Q: What does HSE06 give for tetragonal RuCo₃Al₄ [P4/mmm, #123]?
A: The density of states within about 0.2 eV of the Fermi level is 0.190 states/eV per atom.

Q: What does PBEsol give for tetragonal Ga₃SbAs₂ [I4̄m2, #119]?
A: The volume is 24.6 Å³ per atom.

Task: estimate the PBEsol result for ScBiS3 [R3c] (+1.6% uniaxial strain along [1-100]).
Answer: energy relative to the unstrained cell 1.131 meV/atom and uniaxial stress, positive in tension 0.979 GPa

Q: What does HSE06 give for tetragonal Nb₂RhSi₂ [P4/mbm, #127] (remark: doubtful: it includes the strain energy of another functional's geometry)?
A: The formation energy is -0.83 eV per atom.